Simulation summary

LAK on r2SCAN geometries run on amorphous Ga-Zn-O with Ga:Zn = 1:2, O atom (bonded to 2 Ga and 1 Zn; 2.89 Å from the defect) at interstitial H (charge -1; as a hydroxyl; nearest metals Ga at 2.4 Å, Zn at 2.5 Å, Zn at 2.5 Å, Zn at 2.7 Å and Zn at 2.7 Å) (remark: such values missed their lab check; a learned potential made the glass; metals trap two of the electrons, and in HSE06 such forms are almost never as stable as charge +1; includes a lasting rearrangement of the glass) finished: quadrupole coupling C_Q of ¹⁷O = 2.43 MHz